Relaxed structures from a DFT study of the etch step (*Si)2(*SiBr)SiBr + H(g) → (*Si)(*SiBr)SiHBr + *Si• (H• breaking the Si-Si back bond) on Si(100)-(2×1), with one Br on each dimer atom

They can include metastable forms and reference structures, such as a clean host or a free molecule. Learned potentials proposed many of the starting structures, and made any amorphous part.

A slab (Br8H17Si56), relaxed in r2SCAN+rVV10 with the first 32 atoms held:
81
Lattice="10.8715 0 0 0 10.8715 0 0 0 25" pbc="T T F"
H 0.806 0.806 6.004
H 6.24 0.804 6
H 1.912 1.912 6.004
H 7.349 1.914 6
H 3.524 3.524 6.004
H 8.958 3.522 6
H 4.63 4.63 6.004
H 10.067 4.632 6
H 0.804 6.24 6
H 6.242 6.242 6.004
H 1.914 7.349 6
H 7.348 7.348 6.004
H 3.522 8.958 6
H 8.959 8.959 6.004
H 4.632 10.067 6
H 10.066 10.066 6.004
Si 0 0 6.927
Si 5.436 0 6.927
Si 2.718 2.718 6.927
Si 8.154 2.718 6.927
Si 0 5.436 6.927
Si 5.436 5.436 6.927
Si 2.718 8.154 6.927
Si 8.154 8.154 6.927
Si 4.077 1.359 8.286
Si 9.513 1.359 8.286
Si 1.359 4.077 8.286
Si 6.795 4.077 8.286
Si 4.077 6.795 8.286
Si 9.513 6.795 8.286
Si 1.359 9.513 8.286
Si 6.795 9.513 8.286
Si 8.132 0.021 9.645
Si 5.456 2.701 9.643
Si 10.858 2.735 9.632
Si 8.159 5.421 9.631
Si 2.7 5.457 9.641
Si 0.024 8.133 9.64
Si 5.415 8.175 9.646
Si 2.744 10.845 9.645
Si 1.37 1.366 10.92
Si 4.092 4.096 10.929
Si 6.796 6.804 10.934
Si 9.524 9.516 10.921
Si 9.497 4.065 11.034
Si 6.786 1.361 11.077
Si 1.364 6.795 11.073
Si 4.088 9.511 11.091
Si 0.014 0.006 12.235
Si 2.743 2.718 12.227
Si 8.159 8.17 12.237
Si 5.454 5.435 12.257
Si 10.812 5.45 12.409
Si 5.434 0.018 12.492
Si 8.168 2.709 12.457
Si 2.719 8.147 12.483
Si 1.187 3.835 13.55
Si 9.555 1.253 13.714
Si 6.772 4.143 13.713
Si 4.214 6.784 13.733
Si 9.442 6.862 13.709
Si 6.889 9.475 13.724
Si 1.304 9.584 13.712
Si 3.997 1.445 13.751
H 2.158 4.659 14.594
Si 2.189 0.512 14.938
Si 0.438 2.152 14.933
Si 7.652 5.956 14.93
Si 5.994 7.694 14.916
Si 10.407 8.624 14.899
Si 8.7 10.322 14.94
Si 5.056 3.166 14.954
Si 3.639 5.064 15.184
Br 0.163 7.982 16.937
Br 5.665 2.471 16.973
Br 10.869 2.911 16.976
Br 5.444 8.322 16.979
Br 2.657 0.047 17.06
Br 8.097 5.479 17.055
Br 8.351 10.807 17.081
Br 3.117 5.426 17.291

A slab (Br8H17Si56, net moment 1 μB), relaxed in r2SCAN+rVV10 with the first 32 atoms held:
81
Lattice="10.8715 0 0 0 10.8715 0 0 0 27.5" pbc="T T F"
H 0.806 0.806 6.004
H 6.24 0.804 6
H 1.912 1.912 6.004
H 7.349 1.914 6
H 3.524 3.524 6.004
H 8.958 3.522 6
H 4.63 4.63 6.004
H 10.067 4.632 6
H 0.804 6.24 6
H 6.242 6.242 6.004
H 1.914 7.349 6
H 7.348 7.348 6.004
H 3.522 8.958 6
H 8.959 8.959 6.004
H 4.632 10.067 6
H 10.066 10.066 6.004
Si 0 0 6.927
Si 5.436 0 6.927
Si 2.718 2.718 6.927
Si 8.154 2.718 6.927
Si 0 5.436 6.927
Si 5.436 5.436 6.927
Si 2.718 8.154 6.927
Si 8.154 8.154 6.927
Si 4.077 1.359 8.286
Si 9.513 1.359 8.286
Si 1.359 4.077 8.286
Si 6.795 4.077 8.286
Si 4.077 6.795 8.286
Si 9.513 6.795 8.286
Si 1.359 9.513 8.286
Si 6.795 9.513 8.286
Si 8.132 0.022 9.642
Si 5.457 2.696 9.642
Si 10.85 2.739 9.642
Si 8.176 5.414 9.643
Si 2.696 5.457 9.643
Si 0.021 8.131 9.643
Si 5.414 8.175 9.642
Si 2.74 10.85 9.643
Si 1.358 1.36 10.921
Si 4.077 4.077 10.921
Si 6.794 6.796 10.921
Si 9.513 9.512 10.922
Si 6.795 1.359 11.077
Si 9.513 4.076 11.078
Si 1.359 6.795 11.078
Si 4.077 9.512 11.077
Si 0 0 12.243
Si 2.717 2.718 12.242
Si 5.435 5.436 12.242
Si 8.153 8.154 12.243
Si 8.154 2.718 12.475
Si 0 5.435 12.474
Si 2.718 8.153 12.475
Si 5.436 10.87 12.475
Si 9.577 1.292 13.725
Si 4.01 1.423 13.721
Si 1.425 4.011 13.724
Si 6.728 4.142 13.723
Si 4.143 6.729 13.725
Si 9.446 6.86 13.724
Si 6.86 9.446 13.725
Si 1.293 9.579 13.723
Si 2.213 0.504 14.932
Si 0.505 2.212 14.931
Si 4.931 3.22 14.931
Si 3.224 4.929 14.932
Si 7.648 5.939 14.934
Si 5.94 7.648 14.935
Si 10.366 8.657 14.932
Si 8.658 10.365 14.937
Br 8.144 0.005 17.034
Br 5.453 2.696 17.026
Br 10.86 2.729 17.029
Br 2.71 5.443 17.032
Br 8.164 5.419 17.031
Br 0.02 8.139 17.027
Br 5.426 8.165 17.031
Br 2.732 10.861 17.03
H 2.774 2.766 18.633

A slab (Br8H17Si56, net moment 1 μB), relaxed in r2SCAN+rVV10 with the first 32 atoms held:
81
Lattice="10.8715 0 0 0 10.8715 0 0 0 27.5" pbc="T T F"
H 0.806 0.806 6.004
H 6.24 0.804 6
H 1.912 1.912 6.004
H 7.35 1.914 6
H 3.524 3.524 6.004
H 8.958 3.522 6
H 4.63 4.63 6.004
H 10.067 4.632 6
H 0.804 6.24 6
H 6.242 6.242 6.004
H 7.348 7.348 6.004
H 1.914 7.35 6
H 3.522 8.958 6
H 8.959 8.959 6.004
H 4.632 10.067 6
H 10.066 10.066 6.004
Si 0 0 6.927
Si 5.436 0 6.927
Si 2.718 2.718 6.927
Si 8.154 2.718 6.927
Si 0 5.436 6.927
Si 5.436 5.436 6.927
Si 2.718 8.154 6.927
Si 8.154 8.154 6.927
Si 4.077 1.359 8.286
Si 9.513 1.359 8.286
Si 1.359 4.077 8.286
Si 6.795 4.077 8.286
Si 4.077 6.795 8.286
Si 9.513 6.795 8.286
Si 1.359 9.513 8.286
Si 6.795 9.513 8.286
Si 8.129 0.024 9.645
Si 5.452 2.701 9.639
Si 10.855 2.737 9.646
Si 8.181 5.411 9.649
Si 2.695 5.458 9.645
Si 0.023 8.129 9.637
Si 5.417 8.171 9.642
Si 2.736 10.856 9.638
Si 1.363 1.359 10.93
Si 4.072 4.075 10.927
Si 6.79 6.787 10.927
Si 9.512 9.504 10.912
Si 6.783 1.366 11.073
Si 9.528 4.077 11.088
Si 1.36 6.801 11.079
Si 4.078 9.519 11.06
Si 8.158 8.145 12.239
Si 10.864 10.862 12.235
Si 2.729 2.712 12.258
Si 5.413 5.437 12.259
Si 8.14 2.727 12.466
Si 0.017 5.445 12.495
Si 2.714 8.174 12.462
Si 5.432 10.866 12.467
Si 9.528 1.259 13.693
Si 4.013 1.402 13.74
Si 1.425 3.987 13.732
Si 6.734 4.164 13.729
Si 4.154 6.785 13.687
Si 9.442 6.854 13.735
Si 6.859 9.441 13.706
Si 1.29 9.582 13.727
Si 2.175 0.519 14.944
Si 0.427 2.195 14.876
Si 5.926 7.676 14.93
Si 10.369 8.648 14.927
Si 8.657 10.339 14.935
Si 5.035 3.141 14.97
Si 7.627 5.968 14.954
Si 3.008 4.247 15.47
H 2.582 3.17 16.411
Br 2.913 6.028 16.789
Br 10.669 2.836 16.917
Br 5.745 2.471 16.971
Br 10.842 8.128 17.034
Br 5.514 8.39 16.993
Br 2.63 0.041 17.067
Br 8.064 5.505 17.081
Br 8.296 10.822 17.069

A slab (Br8H17Si56), relaxed in r2SCAN+rVV10 with the first 32 atoms held:
81
Lattice="10.8715 0 0 0 10.8715 0 0 0 27.5" pbc="T T F"
H 0.806 0.806 6.004
H 6.24 0.804 6
H 1.912 1.912 6.004
H 7.349 1.914 6
H 3.524 3.524 6.004
H 8.958 3.522 6
H 4.63 4.63 6.004
H 10.067 4.632 6
H 0.804 6.24 6
H 6.242 6.242 6.004
H 1.914 7.349 6
H 7.348 7.348 6.004
H 3.522 8.958 6
H 8.959 8.959 6.004
H 4.632 10.067 6
H 10.066 10.066 6.004
Si 0 0 6.927
Si 5.436 0 6.927
Si 2.718 2.718 6.927
Si 8.154 2.718 6.927
Si 0 5.436 6.927
Si 5.436 5.436 6.927
Si 2.718 8.154 6.927
Si 8.154 8.154 6.927
Si 4.077 1.359 8.286
Si 9.513 1.359 8.286
Si 1.359 4.077 8.286
Si 6.795 4.077 8.286
Si 4.077 6.795 8.286
Si 9.513 6.795 8.286
Si 1.359 9.513 8.286
Si 6.795 9.513 8.286
Si 8.132 0.021 9.645
Si 5.456 2.701 9.643
Si 10.858 2.735 9.632
Si 8.159 5.421 9.631
Si 2.7 5.457 9.641
Si 0.024 8.133 9.64
Si 5.415 8.175 9.646
Si 2.744 10.845 9.645
Si 1.37 1.366 10.92
Si 4.092 4.096 10.929
Si 6.796 6.804 10.934
Si 9.524 9.516 10.921
Si 9.497 4.066 11.034
Si 6.786 1.361 11.077
Si 1.364 6.794 11.073
Si 4.088 9.511 11.091
Si 0.013 0.006 12.235
Si 2.743 2.718 12.227
Si 8.159 8.17 12.237
Si 5.454 5.435 12.257
Si 10.812 5.45 12.409
Si 5.433 0.018 12.492
Si 8.168 2.709 12.457
Si 2.719 8.147 12.482
Si 1.187 3.835 13.551
Si 9.555 1.253 13.714
Si 6.772 4.143 13.713
Si 4.214 6.785 13.733
Si 9.442 6.863 13.709
Si 6.889 9.475 13.724
Si 1.304 9.584 13.712
Si 3.997 1.445 13.751
H 2.158 4.66 14.593
Si 2.189 0.512 14.937
Si 0.438 2.152 14.933
Si 7.652 5.956 14.93
Si 5.994 7.694 14.916
Si 10.407 8.624 14.899
Si 8.7 10.322 14.94
Si 5.056 3.166 14.954
Si 3.639 5.064 15.184
Br 0.162 7.983 16.938
Br 5.665 2.472 16.973
Br 10.869 2.91 16.976
Br 5.444 8.322 16.979
Br 2.657 0.046 17.06
Br 8.098 5.478 17.054
Br 8.35 10.808 17.081
Br 3.116 5.427 17.29

A slab (Br8H17Si56, net moment 1 μB), relaxed in r2SCAN+rVV10 with the first 32 atoms held:
81
Lattice="10.8715 0 0 0 10.8715 0 0 0 27.5" pbc="T T F"
H 0.806 0.806 6.004
H 6.24 0.804 6
H 1.912 1.912 6.004
H 7.349 1.914 6
H 3.524 3.524 6.004
H 8.958 3.522 6
H 4.63 4.63 6.004
H 10.067 4.632 6
H 0.804 6.24 6
H 6.242 6.242 6.004
H 1.914 7.349 6
H 7.348 7.348 6.004
H 3.522 8.958 6
H 8.959 8.959 6.004
H 4.632 10.067 6
H 10.066 10.066 6.004
Si 0 0 6.927
Si 5.436 0 6.927
Si 2.718 2.718 6.927
Si 8.154 2.718 6.927
Si 0 5.436 6.927
Si 5.436 5.436 6.927
Si 2.718 8.154 6.927
Si 8.154 8.154 6.927
Si 4.077 1.359 8.286
Si 9.513 1.359 8.286
Si 1.359 4.077 8.286
Si 6.795 4.077 8.286
Si 4.077 6.795 8.286
Si 9.513 6.795 8.286
Si 1.359 9.513 8.286
Si 6.795 9.513 8.286
Si 2.732 0 9.633
Si 8.13 0.022 9.645
Si 5.452 2.694 9.64
Si 10.85 2.74 9.648
Si 8.189 5.407 9.648
Si 2.695 5.454 9.642
Si 0.02 8.125 9.638
Si 5.418 8.168 9.635
Si 1.349 1.363 10.939
Si 4.052 4.053 10.924
Si 6.786 6.774 10.917
Si 9.501 9.495 10.917
Si 4.09 9.535 11.035
Si 6.79 1.365 11.08
Si 9.526 4.067 11.102
Si 1.354 6.789 11.076
Si 5.422 5.404 12.225
Si 8.139 8.136 12.242
Si 10.849 10.861 12.236
Si 2.71 2.711 12.283
Si 2.706 8.215 12.398
Si 8.134 2.718 12.496
Si 0.026 5.426 12.508
Si 5.446 10.856 12.468
Si 4.299 6.96 13.515
Si 9.554 1.265 13.728
Si 4.008 1.38 13.724
Si 6.695 4.146 13.747
Si 9.434 6.835 13.712
Si 6.907 9.477 13.737
Si 1.294 9.581 13.703
Si 1.425 3.98 13.801
Si 2.189 0.5 14.945
Si 0.453 2.177 14.923
H 3.555 6.007 14.864
Si 7.622 5.96 14.942
Si 5.968 7.711 14.918
Si 10.413 8.6 14.899
Si 4.984 3.096 14.981
Si 8.719 10.318 14.971
Si 3.125 4.568 15.343
Br 5.779 2.4 16.935
Br 0.241 7.923 16.904
Br 10.59 2.65 16.971
Br 5.169 8.071 16.966
Br 2.664 0.067 17.072
Br 8.082 5.516 17.07
Br 8.233 10.565 17.128
Br 2.68 4.672 17.508
